{"compound": "TiNbAlC", "space_group": "P-6m2", "method": "GGA-PBEsol", "average DOS within approximately ±0.2 eV of the Fermi level [states/eV per atom]": 0.342}
{"compound": "orthorhombic PdCdSi", "space_group": "No. 69", "method": "r²SCAN", "average DOS within approximately ±0.2 eV of the Fermi level [states/eV per atom]": 0.306}
{"compound": "TiMoN2", "space_group": "P-6m2", "method": "GGA-PBE", "average DOS within approximately ±0.2 eV of the Fermi level [states/eV per atom]": 0.446, "mean Fermi velocity ⟨vF⟩ [10⁵ m/s]": 4.178}
{"compound": "monoclinic Au2InGaO4", "space_group": "No. 12", "method": "vdW-DF", "average DOS within approximately ±0.2 eV of the Fermi level [states/eV per atom]": 0.107}
{"compound": "orthorhombic RuCo2PtAl4", "space_group": "No. 65", "system": "-1.5% biaxial strain in the (001) plane", "method": "r²SCAN", "average DOS within approximately ±0.2 eV of the Fermi level [states/eV per atom]": 0.301}
{"compound": "orthorhombic RuRhCo2", "space_group": "No. 65", "system": "+0.8% biaxial strain in the (001) plane", "method": "RPBE", "average DOS within approximately ±0.2 eV of the Fermi level [states/eV per atom]": 1.340, "mean Fermi velocity ⟨vF⟩ [10⁵ m/s]": 3.581, "spin polarization near the Fermi level [%]": -4.81, "largest single-site spin moment (m_max) [μB]": 0.999}
{"compound": "tetragonal Zn4SSe3", "space_group": "No. 123", "method": "PBE+SOC", "remark": "doubtful", "average DOS within approximately ±0.2 eV of the Fermi level [states/eV per atom]": 0.179}
{"compound": "orthorhombic ZrSi", "space_group": "No. 65", "method": "GGA-PBEsol", "average DOS within approximately ±0.2 eV of the Fermi level [states/eV per atom]": 0.470, "mean Fermi velocity ⟨vF⟩ [10⁵ m/s]": 4.746}
{"compound": "hexagonal LiPbSn", "space_group": "No. 194", "method": "GGA-PBEsol", "remark": "doubtful", "average DOS within approximately ±0.2 eV of the Fermi level [states/eV per atom]": 0.456}
{"compound": "CaF2-type NiSi2", "method": "DFT-LDA", "average DOS within approximately ±0.2 eV of the Fermi level [states/eV per atom]": 0.291, "mean Fermi velocity ⟨vF⟩ [10⁵ m/s]": 6.804}
{"compound": "trigonal TiSn2S3Se3", "space_group": "No. 156", "system": "-2.4% biaxial strain in the (0001) plane, other dimensions held", "method": "vdW-DF", "average DOS within approximately ±0.2 eV of the Fermi level [states/eV per atom]": 0.092, "total energy per atom referenced to zero strain [meV per atom]": 12.20, "average in-plane normal stress (+ tensile, − compressive) [GPa]": -3.288}
{"compound": "tetragonal MoP", "space_group": "No. 109", "method": "LAK", "average DOS within approximately ±0.2 eV of the Fermi level [states/eV per atom]": 0.548, "mean Fermi velocity ⟨vF⟩ [10⁵ m/s]": 4.302}
{"compound": "rhombohedral Al2B3Sb5", "space_group": "No. 160", "method": "DFT-LDA", "average DOS within approximately ±0.2 eV of the Fermi level [states/eV per atom]": 0.066}
{"compound": "trigonal Co3NiSiSn", "space_group": "No. 156", "method": "DFT-LDA", "average DOS within approximately ±0.2 eV of the Fermi level [states/eV per atom]": 1.003, "largest single-site spin moment (m_max) [μB]": 0.000}
{"compound": "Ga2SbCl", "space_group": "P-6m2", "method": "vdW-DF-C09", "average DOS within approximately ±0.2 eV of the Fermi level [states/eV per atom]": 0.254}
{"compound": "trigonal Ge2SiC", "space_group": "No. 156", "system": "+1.5% biaxial strain in the (0001) plane", "method": "r²SCAN", "remark": "doubtful", "average DOS within approximately ±0.2 eV of the Fermi level [states/eV per atom]": 0.095}